Simulation summary

Crystal & Case & Theory & Remark & Effective correlation energy U_eff at charge state +1 [eV] & Effective correlation energy U_eff at charge state 0 [eV] & Effective correlation energy U_eff at charge state -1 [eV] \\
\hline
C interstitial near the interface of SiO$_2$ on both c-plane faces of 4H-SiC (model no. 3) & 1.9 Å into the 4H-SiC from interface 1, the Si face, (0001), of 4H-SiC against SiO2, bonded to 1 C + 2 Si at charge +2, bonded to 4 Si at charge -2 & HSE & one site in one model; the defect moves or rebonds away from this site; its depth differs with its charge; this method missed its lab check & 0.56 & 0.89 & 0.90 \\